Calculated properties

Q: What does ωB97X-D3(BJ) give for the gas-phase reaction CH3CH2OH + Si(OH)3(Si(OH)3) → SiH(OH)3 + Si(OH)3(OCH2CH3) (second reactant: a molecular model of an oxygen vacancy, which is an Si-Si bond; surface modeled: silica)?
A: The H-Si distance (new bond in the first product) is 1.48 Å, the H-Si Mayer bond order (new bond in the first product) is 0.96, the Si-O distance (new bond in the second product) is 1.63 Å, the Si-O Mayer bond order (new bond in the second product) is 1.21 and the Hirshfeld charge on the Si in the second product is 0.56 e.

Task: estimate the ωB97X-D3(BJ) result for the transition state of the gas-phase addition Nb((CH3)3CN)(N(CH3)2)3 + SiH4 → Nb((CH3)3CNH)(N(CH3)2)3(SiH3) (singlet path).
Answer: H-Si distance (breaking bond) 1.92 Å, H-Si Mayer bond order (breaking bond) 0.38, Nb-Si distance (forming bond) 2.77 Å, Nb-Si Mayer bond order (forming bond) 0.64, H-N distance (forming bond) 1.34 Å and H-N Mayer bond order (forming bond) 0.34

Task: estimate the ωB97X-D3(BJ) result for the gas-phase addition WO2Cl2 + SiH4 → W(SiH3O)(OH)Cl2.
Answer: H-Si distance (broken bond, in the product) 4.93 Å, H-Si Mayer bond order (broken bond, in the product) 0.00, H-O distance (new bond in the product) 0.97 Å, H-O Mayer bond order (new bond in the product) 0.93, Si-O distance (new bond in the product) 1.66 Å and Si-O Mayer bond order (new bond in the product) 1.01

Task: estimate the ωB97X-D3(BJ) result for the transition state of the gas-phase silylation SiH(CH3)3 + SiH4 → CH3Si(CH3)2SiH3 + H2 (singlet path).
Answer: H-Si distance (shorter breaking bond) 1.80 Å, H-Si Mayer bond order (shorter breaking bond) 0.45, H-Si distance (longer breaking bond) 1.93 Å, H-Si Mayer bond order (longer breaking bond) 0.34, Si-Si distance (forming bond) 2.79 Å and Si-Si Mayer bond order (forming bond) 0.50